Simulation summary

* clean (010)-oriented NiSi surface (Pnma convention, b shorter than a and c), surface Ni atom (bonded to 4 Si, and to O of the adsorbate; 0.1 Å above the adsorbate-free surface's top heavy atom) beside intact adsorbed acetic acid, surface concentration Γ = 0.89 nm⁻²: PBEsol ΔSCF on r2SCAN+rVV10 geometries (remark: its lab check passed, but had no case like this; the thin slab distorts; the surface is metastable, as it has a lower form; its calibration, in a metal, may not carry over; at best metastable, as a reacted form is lower) Ni 2p3/2 core-level binding energy (CLBE, Fermi-level reference, aligned to one measured peak) 852.73 eV
* bare NiAl(110), surface Ni atom (bonded to H, 6 Al and 4 Ni; 0.2 Å below the adsorbate-free surface's top heavy atom) beside reacted B2H6 (split into B2H5 (on Al and Ni) and H (on Ni)), coverage 1.08 per nm²: r2SCAN ΔSCF on r2SCAN+rVV10 geometries (remark: its lab check passed, but had no case like this; other products may be lower) Ni 2p3/2 core-level binding energy (CLBE, Fermi-level reference, aligned to one measured peak) 852.72 eV, nickel 2p3/2 core-electron binding energy shift (ΔCEBE) from the same level in the substrate -0.15 eV, Ni 2p3/2 core-level shift excluding final-state screening, relative to the same line of the substrate -0.16 eV, relaxation contribution to the Ni 2p3/2 chemical shift with respect to the substrate peak 0.01 eV